1. Co in No. 223: GGA-PBEsol density of states N(E) averaged over approximately EF ± 0.2 eV 1.160 states/eV per atom, spin polarisation in the vicinity of the Fermi level -75.19 %, largest atomic spin magnetic moment 1.746 Bohr magnetons [experiment: Co (phase not stated): ordered moment 1.71 μB (for Co, net of 3d and 4s parts, neutron diffraction)]